formula & symmetry & case & theory & remark & result \\
\hline
Mo at the Σ5 (210)[001] symmetric tilt grain boundary in fcc Cu & - & one solute atom per 0.86 nm² & r²SCAN & not checked against measurements & ΔE$_{seg}$,FS from substitutional bulk Cu, minimum-energy site on either fracture surface, negative if bound -0.43 eV \\
hexagonal La2O3 & P-3m1 & Fe on La's site, in its lowest form at each charge & r²SCAN & the supercell may bias an open shell's anisotropy; not checked against measurements & gradient of formation energy against tensile biaxial strain, (001) plane, charge +2, p-type limit (E$_F$ at VBM) 202 meV/%; strain sensitivity of the defect formation energy under [100] uniaxial tensile stress, signed minimum over orientations (q = +2, Fermi level at VBM) 22 meV/%; maximum strain derivative of the defect formation energy over orientations, uniaxial tension along [100], charge state +2, Fermi level at the VBM 72 meV/% \\
non-crystalline In–Ga–Zn oxide with [In]:[Ga]:[Zn] = 1:1:2 & - & O atom (neighbours Ga at 1.88 Å (which has 4 O), Zn at 1.99 Å (5 O), Zn at 2.18 Å (4 O), In at 2.23 Å (6 O); 2.59 Å from the defect) at interstitial H (charge -1; as H on metal; nearest metals Zn at 1.7 Å, In at 2.1 Å, Zn at 2.3 Å, Ga at 2.6 Å and In at 3.2 Å) & r²SCAN & such values missed their lab check; a learned potential made the glass; usually not the lowest form at this charge & ¹⁷O quadrupolar coupling constant C_Q 2.89 MHz; η (EFG) 0.78 \\
diamond cubic Si & Fd-3m & Br on Si's site, charge +1, no free-carrier scattering, 1e20 defects/cm³ & HSE06 (partly with r2SCAN force constants) + T-matrix and Boltzmann transport & the same calculation in r2SCAN missed its lab check on dopants that give free carriers; rough, as its electronic state depends on the k-points & κ$_L$ reduction at 300 K 63 %; excess thermal resistivity at 300 K 9.9 m K/kW \\
the reaction Ir(MeCp)(cod)* → Ir(MeCp)* + cod* on Ir(111) & - & cod: 1,5-cyclooctadiene & optB88-vdW//rev-vdW-DF2 & the same calculation in rev-vdW-DF2 missed its lab check; DFT didn't follow the whole path & reaction barrier measured from the adsorbed reactant 1.69 eV; energy of the activated complex relative to the reactant in the gas phase 0.32 eV \\
H-covered 4H-SiC(000-1) & - & reaction SiH2Cl2(g) + H* → SiH2Cl* + HCl(g) (exchange with a surface group; the two bonds swap partners) at a surface C atom, 0.98 nm² cell & r2SCAN+rVV10 & - & ZPVE correction to ΔE‡ referenced to the adsorbed reactants -0.13 eV; zero-point energy correction to the transition-state energy relative to the separated reactants -0.12 eV; change in zero-point energy upon adsorption, before any reaction 0.01 eV; ZPE correction to the reaction energy from separated reactants to separated products -0.11 eV \\
CuCl(110) & - & reaction Cu(CH3COO)* → Cu vacancy + Cu(CH3COO)(g) at a top Cu atom (originally bonded to 3 Cl), 1.60 nm² cell & ωB97M-V//r2SCAN+rVV10 & not checked against measurements; the whole slab distorted, so it may not be the real surface & energy to desorb the etch product 3.12 eV \\
m-HfO$_2$($\bar{1}$11) (clean) & - & reaction Hf(NMe2)4 → Hf(NMe2)3* + NMe2* (dissociative adsorption), surface cell area 1.31 nm² & r2SCAN+rVV10 & this method missed its lab check on barriers; a higher saddle may lie on the way; other bonds change too; the saddle covers only a later part of the step & activation energy from the adsorbed state 1.13 eV; saddle-point energy relative to the separated reactants -2.78 eV; energy barrier of the reverse step 0.35 eV \\
Al$_2$SiO$_5$ in the amorphous state & - & reaction Si-O + H2O → Si-OH + H-O of one molecule with one Si-O bond, for one 1.57 Å Si–O bond chosen for a low-energy transition state, attacked Si bonded to 4 O, leaving O bonded to 1 Si and 1 Al with a bond angle of 147° & transition-state theory on r2SCAN+rVV10 & not checked against measurements; a learned potential made the glass; other bonds change too; the search is unsure in glasses with a metal; includes the molecule's move from another atom, where it may react more easily; the attacked bond doesn't fully break; no tunnelling or back reaction & log10(k/s⁻¹) at 400 °C, with the molecule already next to the bond 8.1; log10(k/s⁻¹) at 900 °C, with the molecule already next to the bond 10.2 \\
substitutional Al on the Hf site in the W(001)/orthorhombic Hf$_{0.5}$Zr$_{0.5}$O$_2$/W(001) stack & - & depth 3.1 Å in the orthorhombic Hf$_{0.5}$Zr$_{0.5}$O$_2$ film, measured from the electrode's outer plane at interface 1, site with 6 O nearest neighbors, 7.5×10¹³ cm⁻² & GGA-PBEsol & one site in one model & number of electrons transferred from the defect to the electrode (Bader) -0.34; charge state of the Al atom by Bader charge partitioning 2.52 e \\
gas-phase dissociative ionization e⁻ + SiI(OMe) → SiI + OCH3⁺ (rearranged) + 2 e⁻ & - & - & B2GP-PLYP-D3(BJ)//ωB97X-D3(BJ) & not checked against measurements & reaction threshold energy from thermochemistry at 0 K 11.84 eV \\
reaction MoH(EtCp)* → MoH* + (EtCp)* on Mo(110) & - & - & RPBE//rev-vdW-DF2 & the saddle has no imaginary mode on a rigid slab & reaction barrier measured from the adsorbed reactant 0.26 eV \\
the product complex of the gas-phase ligand exchange ZrCl4 + Al(C2H5)3 → Zr(C2H5)Cl3 + Al(C2H5)2Cl & - & singlet & ωB97X-D3(BJ) & - & zirconium–chlorine distance for the bond that the reaction cleaves 2.58 angstrom; Zr-Cl MBO (bond broken on reaction) 0.57; aluminum–carbon distance for the bond that the reaction cleaves 4.29 angstrom; Al-C MBO (bond broken on reaction) 0.00; Zr–C distance (bond formed in the reaction) 2.16 angstrom; zirconium-carbon bond order from Mayer analysis for the bond that the reaction forms 1.13 \\
amorphous InGaZnO4 of low density (5.24 g/cm³) & - & O atom (bonded to 1 In, 2 Ga and 1 Zn; 3.48 Å from the defect) at interstitial H (charge -1; as a hydroxyl; nearest metals Zn at 2.4 Å, Zn at 2.4 Å, Ga at 2.6 Å, In at 2.9 Å and In at 3.5 Å) & r²SCAN & not checked against measurements; a learned potential made the glass; it may ionize in a larger cell; metals trap two of the electrons, and in HSE06 such forms are almost never as stable as charge +1; without the cell's charged background, about 0.2 eV higher per unit of positive charge; with the core hole its sign may differ & O 1s binding energy shift without final-state effects, relative to the O average in the defect-free film 0.74 eV; initial-state O 1s core-level shift (CLS) from the same atom's binding energy in the pristine structure -0.13 eV \\
rearranged form of amorphous SiO2 with F & - & one impact of a neutral 15 eV Ar atom, incident along the normal, aimed at a point 0.1 Å from the highest Si atom, on a line that passes 0.89 Å from F 0.8 Å above the top and 0.10 Å from Si 0.4 Å below the top, slab at 0 K, depths below the host's highest atom, negative above it & r2SCAN molecular dynamics & one trajectory, not a mean; a learned potential made the glass & depth of the incident particle at 1.3 fs -3.98 angstrom; depth of the incident particle at 8.9 fs -3.33 angstrom; depth of the incident particle at 16.7 fs -2.69 angstrom; depth of the incident particle at 25.5 fs -2.06 angstrom; depth of the incident particle at 39.3 fs -1.45 angstrom; depth of the incident particle at 65.9 fs -1.23 angstrom \\
gas-phase dissociation Zn(OMe) → Zn + OCH3 & - & - & ωB97M-V//ωB97X-D3(BJ) & not checked against measurements & bond dissociation energy at 0 K 1.06 eV \\
pristine ruthenium (0001) substrate & - & C atom (in C8H24N4Ta; bonded to 3 H and N; one of 8 alike) of reacted Ta(NMe2)5 (split into C8H24N4Ta (on Ru) and C2H6N (on Ru)), surface coverage 0.99 nm⁻² & PBEsol ΔSCF on r2SCAN+rVV10 geometries & its lab check passed, but had no case like this; other products may be lower & BE(C 1s) relative to the Fermi edge with single-line experimental calibration 285.57 eV \\
gas-phase dissociation Ru(allyl)Br(CO) → Ru(allyl)Br + CO & - & - & r2SCAN-D4//ωB97X-D3(BJ) & not checked against measurements & bond dissociation energy at 0 K 2.37 eV \\
gas-phase dissociative ionization e⁻ + Ir(PMe3) → Ir⁺ + PMe3 + 2 e⁻ & - & - & ωB97M-V//ωB97X-D3(BJ) & not checked against measurements; a ground state's spin is unsure & reaction threshold energy from thermochemistry at 0 K 11.40 eV \\
Mo$_3$Al & Pm$\bar{3}$n, No. 223 & H interstitial (H$_\text{i}$), alternative low-energy site, H coordinated by 4 Mo, 1.75 Å from the nearest ideal Mo position & RPBE on rescaled r2SCAN geometries & not checked against measurements & energy above the r2SCAN ground-state configuration (H coordinated by 3 Mo and 1 Al, ZPE not included) 0.04 eV \\
gaseous CuHCl & - & name: chlorohydridocopper & r2SCAN-D4//ωB97X-D3(BJ) & not checked against measurements; the double hybrid and the other functionals disagree & EA (vertical) 3.45 eV; EA (adiabatic) 3.42 eV; anion VDE 3.49 eV \\
Rh_6 cluster on the clean GaN(10$\bar{1}$0) surface & - & lowest-lying isomer found, unreacted with the support & rev-vdW-DF2 & the same calculation in r2SCAN+rVV10 missed its lab check; a larger cell may hold a lower, longer shape; the flat form isn't level & energy gain per atom on clustering of isolated adatoms (positive if clustering is favourable) 1.22 eV; ΔE for detaching one adatom to infinite separation on the surface 1.64 eV; energy per metal atom referenced to the bulk phase of the metal 1.47 eV; E$_b$/n relative to isolated gas-phase atoms (positive = bound) 4.64 eV; ΔE of fission into supported clusters of size 4 and 2 1.70 eV; ΔE of fission into supported clusters of size 3 and 3 1.74 eV \\
fluorine-passivated β-Ga$_2$O$_3$(010) with 11.6 fluorine atoms per nm² & - & reaction Ga(Me2amd)2* + F* → Ga vacancy + GaF(Me2amd)2(g) (Me2amd = N,N'-dimethylacetamidinate) at a top Ga atom (originally bonded to 3 F and 2 O), surface unit cell of 1.37 nm² & ωB97M-V//r2SCAN+rVV10 & not checked against measurements; a state may be metastable; the surface is metastable, as it has a lower form & energy to desorb the etch product 5.65 eV \\
non-crystalline In–Ga–Zn oxide with [In]:[Ga]:[Zn] = 3:1:1 & - & In atom (neighbours O at 2.06, 2.16 and 2.20 Å; H at 1.70 Å; nearest metal Zn at 3.02 Å; 1.7 Å from the defect) at an O vacancy holding two H (charge 0; as two H on metals; the missing O was bonded to 3 In and 1 Ga; nearest metals Ga at 1.8 Å, In at 2.3 Å, In at 2.7 Å, In at 2.7 Å and In at 3.4 Å) & LAK on r2SCAN geometries & such values missed their lab check, which had only other elements; a learned potential made the glass & ¹¹⁵In NMR quadrupolar coupling parameter C_Q -363 MHz; η (EFG) 0.28 \\
clean (110) surface of tungsten & - & NH3 adsorbed on a full inhibitor layer of acetic acid (bound by AcOH → C2H3O2* + ½ H2; 7.4 per nm²), 1.48 nm² surface unit cell & transition-state theory on optB88-vdW//r2SCAN+rVV10 & r2SCAN+rVV10 missed its lab check on layers' densities and losses & activation energy of non-dissociative desorption at 250 °C (Arrhenius) 0.09 eV; log10(k$_{des}$/s⁻¹) for molecular desorption at 150 °C 12.3; log10(k$_{des}$/s⁻¹) for molecular desorption at 250 °C 12.5; log10(k$_{des}$/s⁻¹) for molecular desorption at 350 °C 12.6; log10(k$_{des}$/s⁻¹) for molecular desorption at 450 °C 12.7 \\
gaseous Ti(NMe2)(OH)2 & - & name: (dimethylamido)dihydroxotitanium & PBE0-D3(BJ)//ωB97X-D3(BJ) & not checked against measurements; a ground state's spin is unsure & EA (adiabatic) -0.05 eV; anion VDE 0.45 eV \\
beta-Si3N4 & P63/m & Ir on Si's site, net spin 1 μB at charge -4 and 0 μB at charge -5 & DD-r2SCAN & an unsure charge correction; such values missed their lab check & vertical defect-to-conduction-band transition energy, initial charge -5 1.64 eV; vertical transition energy for radiative hole capture, initial charge state -5 5.31 eV \\
In$_2$O$_3$ in the amorphous state & - & O atom (bonded to 4 In; 2.71 Å from the defect) at an O vacancy holding one H (charge +1; as H on metal; the missing O was bonded to 4 In; nearest metals In at 2.0 Å, In at 2.1 Å, In at 2.4 Å, In at 2.4 Å and In at 3.7 Å) & r²SCAN & such values missed their lab check; a learned potential made the glass & ¹⁷O quadrupolar coupling constant C_Q 2.10 MHz; η (EFG) 0.87 \\
otherwise H-terminated Si(001)-(2×1) with rebonded SB steps & - & reaction SiHCl3(g) → SiHCl2* + Cl* (dissociative adsorption; SiHCl2 goes to the Ge atom and Cl to the Si atom) at two neighbouring rebonded atoms at a step's foot (bare Si and bare Ge), surface cell area 4.73 nm² & rev-vdW-DF2//r2SCAN+rVV10 & not checked against measurements & energy of adsorption before reaction, with negative values for bound states -0.63 eV; reaction energy ΔE, separated reactants → product -2.27 eV \\
gas-phase EI fragmentation pathway GeCl$_2$(NH$_3$) + e⁻ → GeCl(NH$_3$) + Cl⁺ + 2e⁻ & - & - & B2GP-PLYP-D3(BJ)//ωB97X-D3(BJ) & not checked against measurements & reaction threshold energy from thermochemistry at 0 K 17.02 eV \\
elementary step NH$_3$* + I* → NH$_2$* + HI* on Al/Ir-terminated IrAl(110) & - & - & r2SCAN+rVV10//rev-vdW-DF2 & the same calculation in rev-vdW-DF2 missed its lab check & ΔE‡ from the separately adsorbed reactants 1.85 eV \\
the aqueous equilibrium [Co(C3H4N2)(H2O)5]³⁺ ⇌ [Co(C3H4N2)(OH)(H2O)4]²⁺ + H⁺ & - & ligand, in any protonation state: pyrazole & ωB97M-V/SMD//B3LYP-D4 with 12 explicit outer waters & this method missed its lab check; the method's mean absolute error on like measurements is 1.6 log units & negative base-10 logarithm of the acid dissociation constant at 25 °C 0.3; standard Gibbs free energy of reaction at 25 °C 1.6 kJ/mol \\